Computed values

rhombohedral Al2CuNi2 (space group #160), (11-20)-oriented surface, film thickness 6.7 Å by HSE03 → DOS within ~0.2 eV of E_F 0.426 states/eV per atom
monoclinic NiRuMo (space group #11), (010)-oriented surface, film thickness 8.4 Å by DFT-r2SCAN → DOS within ~0.2 eV of E_F 1.058 states/eV per atom
tetragonal InPtRhSc (space group #119), (100)-oriented surface, film thickness 10.7 Å by DFT-HSE06 → DOS within ~0.2 eV of E_F 0.311 states/eV per atom
hexagonal AlZn4Pt2Si (space group #187) by DFT-r2SCAN → DOS within ~0.2 eV of E_F 0.142 states/eV per atom
Au2SnBi (space group P-6m2), (11-20) surface, 6.7 Å film by DFT-HSE06 → DOS within ~0.2 eV of E_F 0.428 states/eV per atom
orthorhombic Sn2InNi2 (space group #59), (100)-oriented surface, film thickness 8.8 Å by rev-vdW-DF2 → DOS within ~0.2 eV of E_F 0.458 states/eV per atom
tetragonal RuW4Ta5 (space group #123), (110)-oriented surface, film thickness 9.0 Å by SCAN+rVV10 → DOS within ~0.2 eV of E_F 0.756 states/eV per atom
monoclinic ScIBr (space group #11), atomically thin sheet, 1 monolayer by DFT (LDA) (remark: doubtful: the cells may differ in a second way, such as a distortion that only some of them made, so their differences needn't come from the stated change) → DOS within ~0.2 eV of E_F 0.755 states/eV per atom
orthorhombic Zn5Pt6Mn (space group #65), (010)-oriented surface, film thickness 6.0 Å by DFT-r2SCAN (remark: not the ground state; doubtful) → DOS within ~0.2 eV of E_F 0.275 states/eV per atom
InSb, (110) thin film, thickness ≈ 8 Å, As substituted for the outermost Sb by DFT-PBEsol → DOS within ~0.2 eV of E_F 1.021 states/eV per atom
cubic Al2Zr3O (space group #213), (001)-oriented surface, film thickness 3.7 Å by DFT-PBEsol → DOS within ~0.2 eV of E_F 1.031 states/eV per atom
tetragonal Ga4La9 (space group #87), (001)-oriented surface, film thickness 7.6 Å by HSE12s → DOS within ~0.2 eV of E_F 1.046 states/eV per atom